## LaAg2GeSi (space group I4mm), +1.2% biaxial strain in the (001) plane
DFT (PBEsol) results
electronic DOS in a window of about ±0.2 eV centered on the Fermi energy: 0.270 states/eV per atom
ΔE vs. the undeformed cell: 2.723 meV/atom
average in-plane stress (tensile positive): 1.716 GPa

## Au-In compound Au6In (space group P4/mmm, tetragonal), on the lattice of Au6Ag
LDA (VWN) results
electronic DOS in a window of about ±0.2 eV centered on the Fermi energy: 0.320 states/eV per atom

## TaGa2Al3 (space group P-4m2), on the lattice of HfGa2Al3
TM results
electronic DOS in a window of about ±0.2 eV centered on the Fermi energy: 0.430 states/eV per atom

## SnWS4 (tin tungsten sulfide) (space group P2/m, monoclinic)
r2SCAN+rVV10+SOC results
electronic DOS in a window of about ±0.2 eV centered on the Fermi energy: 0.252 states/eV per atom

## TiGeSi (space group Imm2, orthorhombic)
DFT (PBEsol) results
electronic DOS in a window of about ±0.2 eV centered on the Fermi energy: 0.504 states/eV per atom
mean Fermi speed: 5.803 10⁵ m/s
isotropically averaged Drude plasma energy: 5.968 eV
directionally averaged resistivity–mean free path product: 9.405 10⁻¹⁶ Ω m²

## Sn2CuIn (space group P4/mmm)
HSE06 hybrid DFT results
electronic DOS in a window of about ±0.2 eV centered on the Fermi energy: 0.381 states/eV per atom

## Ti4GaAlN2 (space group P-6m2)
r2SCAN meta-GGA results
electronic DOS in a window of about ±0.2 eV centered on the Fermi energy: 0.424 states/eV per atom

## perovskite NiLiH3
WC results
electronic DOS in a window of about ±0.2 eV centered on the Fermi energy: 0.140 states/eV per atom

## Nb-Ag-Ru compound NbAgRu (space group P6_3/mmc, hexagonal)
r2SCAN-L results
electronic DOS in a window of about ±0.2 eV centered on the Fermi energy: 1.202 states/eV per atom

## W-Cu-Ni compound WCu2Ni (space group Pmmm, orthorhombic), on the lattice of WPt2Ni
DFT-LDA results
electronic DOS in a window of about ±0.2 eV centered on the Fermi energy: 0.832 states/eV per atom
mean Fermi speed: 2.897 10⁵ m/s

## Sc2Co (space group I4/mcm)
HSE06 hybrid DFT results
electronic DOS in a window of about ±0.2 eV centered on the Fermi energy: 0.830 states/eV per atom

## MgZr3N (magnesium zirconium nitride) (space group Pmmm, orthorhombic), -3.6% uniaxial strain along [100], other dimensions held
HSE06 hybrid DFT results
electronic DOS in a window of about ±0.2 eV centered on the Fermi energy: 0.422 states/eV per atom
ΔE vs. the undeformed cell: 18.76 meV/atom
uniaxial stress (tension positive): -9.033 GPa

## Ca-Sc-Zn compound CaScZn4 (space group Pmmm, orthorhombic), +2% biaxial strain in the (001) plane, other dimensions held
vdW-DF2 results
electronic DOS in a window of about ±0.2 eV centered on the Fermi energy: 0.725 states/eV per atom
ΔE vs. the undeformed cell: 6.056 meV/atom
average in-plane stress (tensile positive): 2.347 GPa

## Ti-V-Cr compound TiV2Cr (space group P4/mmm, tetragonal)
N12-SX results
electronic DOS in a window of about ±0.2 eV centered on the Fermi energy: 0.924 states/eV per atom
mean Fermi speed: 4.585 10⁵ m/s

## delafossite PdCoO2 (space group R-3m)
TM results
electronic DOS in a window of about ±0.2 eV centered on the Fermi energy: 0.152 states/eV per atom
mean Fermi speed: 5.537 10⁵ m/s

## Ba-Mg-Au compound BaMgAu (space group P4/nmm, tetragonal)
HSEsol results
electronic DOS in a window of about ±0.2 eV centered on the Fermi energy: 0.668 states/eV per atom

## W-Mo-Ru compound WMoRu6 (space group P-6m2, hexagonal)
HSE06 hybrid DFT results
electronic DOS in a window of about ±0.2 eV centered on the Fermi energy: 0.813 states/eV per atom

## ZrNb3C4 (zirconium niobium carbide) (space group Pmmm, orthorhombic)
HSEsol results
electronic DOS in a window of about ±0.2 eV centered on the Fermi energy: 0.283 states/eV per atom

## AlB2-type YSi2, +3.6% uniaxial strain along [1-100], other dimensions held
HSE06 hybrid DFT results
electronic DOS in a window of about ±0.2 eV centered on the Fermi energy: 0.554 states/eV per atom
mean Fermi speed: 6.615 10⁵ m/s
uniaxial stress (tension positive): 0.316 GPa

## Sc-Pt-In compound ScPt2In (space group P6_3/mmc, hexagonal)
TM results
electronic DOS in a window of about ±0.2 eV centered on the Fermi energy: 0.596 states/eV per atom

## WAlO4 (tungsten aluminum oxide) (space group Cmmm, orthorhombic), -4.5% uniaxial strain along [001]
DFT (PBEsol) results
electronic DOS in a window of about ±0.2 eV centered on the Fermi energy: 0.195 states/eV per atom
ΔE vs. the undeformed cell: 27.15 meV/atom
uniaxial stress (tension positive): -20.49 GPa

## Pd-Ag-Zn compound Pd2Ag2Zn (space group I4/mmm, tetragonal)
DFT-LDA results
electronic DOS in a window of about ±0.2 eV centered on the Fermi energy: 0.233 states/eV per atom

## Zr5C2N3 (space group P-6m2, hexagonal), on the lattice of Nb5C2N3
LAK results
electronic DOS in a window of about ±0.2 eV centered on the Fermi energy: 0.414 states/eV per atom

## CuAg2SbTe4 (space group I-42m, tetragonal), +1% uniaxial strain along [100]
r2SCAN+rVV10 results
electronic DOS in a window of about ±0.2 eV centered on the Fermi energy: 0.345 states/eV per atom
ΔE vs. the undeformed cell: 0.221 meV/atom
uniaxial stress (tension positive): 0.230 GPa